Q: What does DFT-PBEsol give for Cu2 Li3 O4 in C2/m, no. 12?
A: The electronic density of states near the Fermi level (within about 0.4 eV) is 0.309 states/eV per atom and the maximum site-projected spin moment is 0.258 Bohr magnetons.

Task: estimate the EV93 result for neutral Zn(i) in Ga3 La1 Zn1 in I4mm, no. 107 (25-atom supercell).
Answer: electronic density of states near the Fermi level (within about 0.4 eV) 0.328 states/eV per atom

Q: What does rev-vdW-DF2 give for Ag2 Al4 Cu1 in Imm2, no. 44?
A: The electronic density of states near the Fermi level (within about 0.4 eV) is 0.330 states/eV per atom.

Task: estimate the rev-vdW-DF2 result for C(B) in B2 La3 Pt9 Zn1 in P-3m1, no. 164 (on 1 of 4 sublattice sites).
Answer: electronic density of states near the Fermi level (within about 0.4 eV) 0.254 states/eV per atom

Q: What does DFT-HSE06 give for Ag(Ni) in Cu1 Ni1 P2 Sr1 in I-4m2, no. 119 (on 1 of 5 sublattice sites)?
A: The electronic density of states near the Fermi level (within about 0.4 eV) is 0.199 states/eV per atom.

Q: What does DFT-PBEsol give for neutral Vac(Pu) in Pu1 Ru2 in Fd-3m, no. 227 (24-atom supercell)?
A: The electronic density of states near the Fermi level (within about 0.4 eV) is 2.137 states/eV per atom, the DOS spin polarization near EF is 56.87 %, the total spin moment per cell is 26.4 Bohr magnetons and the maximum site-projected spin moment is 4.492 Bohr magnetons.

Q: What does DFT-PBEsol give for W(Mo) in D019 MoCo3 (x_W = 16.7%)?
A: The electronic density of states near the Fermi level (within about 0.4 eV) is 0.894 states/eV per atom, the DOS spin polarization near EF is -1.78 %, the total spin moment per cell is 4.661 Bohr magnetons and the maximum site-projected spin moment is 0.325 Bohr magnetons.

Task: estimate the DFT (LDA) result for Mo1 Ta7 in C2/m, no. 12.
Answer: electronic density of states near the Fermi level (within about 0.4 eV) 1.188 states/eV per atom